DFT results

| Compound | Functional | Atomic volume [Å3/atom] |
|---|---|---|
| half-Heusler YNiBi | vdW-DF2 | 25 |